Computed values

crystal  space group  method  enthalpy of mixing ΔH$_{mix}$ from the I4/mmm end members Sc$_{2}$InN$_{3}$ and Sc$_{2}$AlN$_{3}$ [meV per atom]
Sc$_{4}$AlInN$_{6}$  Cmmm, #65  LDA  20.44